compound	symmetry	method	450 nm reflectance [%]	550 nm reflectance [%]	633 nm reflectance [%]	650 nm reflectance [%]
GaCuPt6	Fm-3m	r2SCAN	62	66	60	60
Zn2CuIr	Pmmn	r2SCAN	52	61	66	67